DFT results

formula	space group	method	formation energy from the elements [eV/atom]
ZrRhP	Pnma	r²SCAN+rVV10	-1.41